Task: estimate the harmonic transition-state theory on optB88-vdW//rev-vdW-DF2 result for dissociation of adsorbed CH₂CCH into CH₂CC* and H* on Al-terminated Ni₂Al₃(101̄1) (remark: the same calculation in rev-vdW-DF2 missed its lab check on barriers).
Answer: decadic logarithm of the forward rate coefficient in s⁻¹ at 200 °C -1.6, decadic logarithm of the forward rate coefficient in s⁻¹ at 300 °C 1.1, decadic logarithm of the forward rate coefficient in s⁻¹ at 400 °C 3.0 and 300 °C reverse rate constant per site at unit coverages, log10(k/s⁻¹) 3.7

Task: estimate the harmonic transition-state theory on rev-vdW-DF2 result for SiH₂I₂* → SiH₂I* + I* on Co/Si-terminated CoSi(100) with 1.9 (Cp) per nm² already adsorbed (1.56 nm² of surface per periodic cell) (remark: this method missed its lab check on clean surfaces' barriers; it may split as it lands; the barrier may be too high, as the path starts above the reactants' lowest state).
Answer: decadic logarithm of the forward rate coefficient in s⁻¹ at 200 °C 5.6, decadic logarithm of the forward rate coefficient in s⁻¹ at 300 °C 6.8 and decadic logarithm of the forward rate coefficient in s⁻¹ at 400 °C 7.6

Q: What does harmonic transition-state theory on r2SCAN+rVV10//rev-vdW-DF2 give for the step from cyclo[C(CHCH₂)CHCHCHCH]* and O* (initial state) to cyclo[C(CHCH)CHCHCHCH]* and OH* (final state) on the Rh(100) facet (remark: the same calculation in rev-vdW-DF2 missed its lab check on barriers)?
A: The log10 of the forward rate constant in s⁻¹ at 200 °C, per site at unit coverages is 0.6, the log10 of the forward rate constant in s⁻¹ at 300 °C, per site at unit coverages is 2.7, the log10 of the forward rate constant in s⁻¹ at 400 °C, per site at unit coverages is 4.2 and the 300 °C reverse rate constant per site at unit coverages, log10(k/s⁻¹) is 2.8.

Task: estimate the harmonic transition-state theory on optB88-vdW//rev-vdW-DF2 result for the reaction Ru(CH2CHCHCH2)(PhEt)* → Ru(CH2CHCHCH2)* + PhEt* on Ru(10-15) precovered with 1.2 PhEt per nm² (1.69 nm² cell, PhEt: ethylbenzene) (remark: the same calculation in rev-vdW-DF2 missed its lab check on clean surfaces' barriers; an adsorbate's ring lies on the surface, and has nearly left its metal; the barrier may be too high, as the path starts above the reactants' lowest state; the saddle has no imaginary mode on a rigid slab; may be too fast, as any rise to the separated fragments isn't counted).
Answer: decadic logarithm of the forward rate coefficient in s⁻¹ at 200 °C 4.5, decadic logarithm of the forward rate coefficient in s⁻¹ at 300 °C 6.0 and decadic logarithm of the forward rate coefficient in s⁻¹ at 400 °C 7.0

Task: estimate the harmonic transition-state theory on optB88-vdW//rev-vdW-DF2 result for the Ir(100) surface reaction C₆H₆* + O* → c-CCHCHCHCHCH* + OH* (remark: the same calculation in rev-vdW-DF2 missed its lab check on barriers).
Answer: log10 of the forward rate constant in s⁻¹ at 200 °C, per site at unit coverages 0.8, log10 of the forward rate constant in s⁻¹ at 300 °C, per site at unit coverages 2.8, log10 of the forward rate constant in s⁻¹ at 400 °C, per site at unit coverages 4.2 and 300 °C reverse rate constant per site at unit coverages, log10(k/s⁻¹) 8.9

Q: What does harmonic transition-state theory on rev-vdW-DF2 give for the reaction cyclo[CCCHCHCH]* → CCHCHCHC* on Al/Cu-terminated θ-CuAl2(101) (remark: this method missed its lab check on barriers)?
A: The decadic logarithm of the forward rate coefficient in s⁻¹ at 200 °C is -2.6, the decadic logarithm of the forward rate coefficient in s⁻¹ at 300 °C is 0.3, the decadic logarithm of the forward rate coefficient in s⁻¹ at 400 °C is 2.3 and the lg(k_rev/s⁻¹) at 300 °C is 6.9.

Q: What does harmonic transition-state theory on optB88-vdW//rev-vdW-DF2 give for I transfer from adsorbed SiH₃I to the Si/Ti-terminated C54-TiSi₂(131) surface (unit cell with a < b < c) to give SiH₃* and I* (remark: the same calculation in rev-vdW-DF2 missed its lab check on barriers; it probably has a faster way to split; no saddle, as the path falls straight to the products)?
A: The decadic logarithm of the forward rate coefficient in s⁻¹ at 200 °C is 13.0, the decadic logarithm of the forward rate coefficient in s⁻¹ at 300 °C is 13.1, the decadic logarithm of the forward rate coefficient in s⁻¹ at 400 °C is 13.1, the 300 °C reverse rate constant per site at unit coverages, log10(k/s⁻¹) is 3.6 and the common logarithm of the reaction probability per molecule striking the surface from the gas at 300 °C is 0.0.

Q: What does harmonic transition-state theory on rev-vdW-DF2 give for the reaction NiCl2* + Si* → NiCl* + SiCl* on Ni-terminated δ-Ni2Si(100) (axes b < a < c) precovered with 13.4 Si per nm² (1.05 nm² of surface per periodic cell) (remark: this method missed its lab check on clean surfaces' barriers; the surface itself rearranges; it may split as it lands; the barrier may be too low, as DFT didn't follow the whole path; may be too fast, as any rise to the separated fragments isn't counted)?
A: The log10 of the forward rate constant in s⁻¹ at 200 °C, per site at unit coverages is 9.4, the log10 of the forward rate constant in s⁻¹ at 300 °C, per site at unit coverages is 9.9 and the log10 of the forward rate constant in s⁻¹ at 400 °C, per site at unit coverages is 10.2.